DFT results

Task: estimate the HSE06 on r2SCAN geometries result for an O atom (neighbours Ga at 1.88 Å (which has 4 O), Ga at 1.92 Å (3 O), Ga at 1.92 Å (5 O); 2.74 Å from the defect) at an O vacancy (charge +1; the missing O was bonded to 2 Ga and 1 Zn; nearest metals Ga at 1.6 Å, Zn at 2.0 Å, Ga at 2.5 Å, Ga at 2.8 Å and Ga at 3.2 Å) in a-GaZnO (Ga:Zn = 5:1) (remark: not checked against measurements; a learned potential made the glass; this form is never the stable one in HSE06).
Answer: ¹⁷O isotropic hyperfine coupling constant -75.3 MHz, smallest-magnitude ¹⁷O A-tensor principal component -64.4 MHz, principal ¹⁷O hyperfine coupling constant of intermediate magnitude -65.0 MHz and largest-magnitude ¹⁷O A-tensor principal component -96.5 MHz

Task: estimate the DFT-r2SCAN result for an O atom (neighbours Ga at 2.02 Å (which has 5 O), In at 2.05 Å (4 O), In at 2.10 Å (5 O); 2.67 Å from the defect) at an O vacancy (charge +1; the missing O was bonded to 4 In; nearest metals In at 1.9 Å, In at 2.1 Å, In at 2.3 Å, In at 2.5 Å and Ga at 3.4 Å) in a-InGaO (In:Ga = 2:1) (remark: not checked against measurements; a learned potential made the glass; it may ionize in a larger cell; this form is never the stable one in HSE06).
Answer: ¹⁷O isotropic hyperfine coupling constant -58.2 MHz, smallest-magnitude ¹⁷O A-tensor principal component -44.9 MHz, principal ¹⁷O hyperfine coupling constant of intermediate magnitude -45.2 MHz and largest-magnitude ¹⁷O A-tensor principal component -84.5 MHz